Crystal  Space group  System  Functional  Remark  Top optical phonon [cm⁻¹]  observed
SnGe2HfO8  Cmm2  -  PET-MAD-S 1.6 (machine-learned potential)  without LO-TO splitting  827  -
AuRb  Pm-3m  +2.25% biaxial strain in the (001) plane, other dimensions held  PBE  without LO-TO splitting  54  -
ordered CdS0.4Se0.2Te0.4  R3m  -2.25% uniaxial strain along [0001], other dimensions held  r²SCAN  without LO-TO splitting  290  -
SnCdSeTe  P4mm  -  PET-OMat-S (machine-learned potential)  without LO-TO splitting  133  -
In2GaAl3Sb6  Cm  -  PET-MAD-S 1.6 (machine-learned potential)  without LO-TO splitting  314  -
ordered In0.5Al0.5N  P3m1  -  LDA  without LO-TO splitting  723  -
ordered InP0.5As0.5  P-4m2  -  PET-OMat-S (machine-learned potential)  without LO-TO splitting  281  -
InSb5Al2N8  I-4m2  -  PET-OMat-S (machine-learned potential)  without LO-TO splitting  620  -
TiN  -  +3% uniaxial strain along [001], other dimensions held  GFN1-xTB (tight binding)  without LO-TO splitting  279  -
Fe3Sb  Pm-3m  -  PBEsol  without LO-TO splitting  253  -
GeTiO4  F-43m  -  PBE  without LO-TO splitting  994  -
HfGa2SrO6  R32  -  SevenNet-0 (machine-learned potential)  without LO-TO splitting  713  -
TiHf2Pb3O9  Pm  -  MACE-MPA-0+D3(BJ) (machine-learned potential)  without LO-TO splitting  759  -
RuO2  P4_2/mnm  -1% uniaxial strain along [001]  PET-MAD-S 1.6 (machine-learned potential)  without LO-TO splitting  690  unstrained RuO2 (rutile, P42/mnm): highest zone-centre phonon 716 cm⁻¹ (single crystal, B2g, highest of Raman-active modes only, Raman scattering)
diamond-cubic Ge  Fd-3m  -  SevenNet-0 (machine-learned potential)  without LO-TO splitting  200  highest zone-centre phonon 300.6 cm⁻¹ (diamond, Raman)
BeZnSe2  P3m1  -  PET-OMat-S+D3(BJ) (machine-learned potential)  without LO-TO splitting  518  -